First-principles data

Q: What does BLYP+D3 give for tetragonal Sr<sub>2</sub>CaNBi (P4/mmm)?
A: The volume is 27 Å^3/atom.

Task: estimate the PBEsol result for hexagonal RaO (P6<sub>3</sub>mc).
Answer: compression modulus 38 GPa

Q: What does EV93 give for trigonal GeSb<sub>4</sub>S<sub>7</sub> (P-3m1) (+1.5% biaxial strain parallel to (0001))?
A: The calculated minimum direct band gap is 0.648 eV.

Task: estimate the GFN1-xTB (tight binding) result for diamond-cubic Ge (Fd-3m).
Answer: compression modulus 69 GPa
When it is measured, the bulk modulus is 75.8 GPa.